* SnSiGeO6 (#1): DFT (PBE) computed smallest direct gap 2.978 eV